Computed values

Q: What does r2SCAN+U give for CrGaO6W (space group P4_2nm, #102)?
A: The shortest W–O bond length is 1.90 Å, the shortest Ga–O bond length is 1.95 Å and the shortest Cr–O bond length is 1.97 Å.

Q: What does r²SCAN give for LaMgCu4Al2 (space group R-3m)?
A: The shortest Cu–Al bond length is 2.49 Å, the shortest Mg–Cu bond length is 2.51 Å and the shortest La–Cu bond length is 3.14 Å.

Task: estimate the r²SCAN result for CaO6Sr2Ta (space group C2/m, #12).
Answer: shortest Ta–O bond length 1.98 Å, shortest Ca–O bond length 2.28 Å and shortest Sr–O bond length 2.49 Å

Task: estimate the r²SCAN result for Al2Cu4ScV (space group I4_1/amd, #141).
Answer: shortest V–Cu bond length 2.57 Å, shortest Cu–Al bond length 2.59 Å and shortest Sc–Cu bond length 2.66 Å